(100)-oriented freestanding β-Ga2O3 (C2/m) film 6 cation layers thick, p(2×1), bare surfaces, 1 Sc_Ga per 35 Å² cell in the first subsurface cation layer, hkl on a = 12.2, b = 3.0, c = 5.8 Å by r2SCAN on r2SCAN+rVV10 geometries (remark: the same calculation in r2SCAN+rVV10 missed its lab check) => E_seg, energy with the dopants at the segregated site minus that with them at the film center -0.063 eV per Sc